Calculated properties

When gold on the silver site (AuAg) in PtAgBi6 intermetallic (#148) (site fraction 1/4) is calculated with HSE06, the substitution energy E_sub is -0.48 eV.

We ran N12 on La substituting for Y in YAu8Al2 (C2/m) (1 in 4) (remark: doubtful: it includes the strain energy of another functional's geometry) and found that its substitution energy E_sub is 0.08 eV.

When As substituting for Te (site 2 of 2) in Ge7S2Se3Te2 (Cm) (1 in 6) is calculated with PBEsol (remark: doubtful: it relaxed to a cell whose proportions differ from the given one's by over 8%), the substitution energy E_sub is 0.41 eV.

When tellurium on the selenium site (TeSe) in rhodium silver selenide Rh2AgSe4 (#141) (site fraction 1/16) is calculated with TM (remark: doubtful: it includes the strain energy of another functional's geometry), the substitution energy E_sub is 0.08 eV.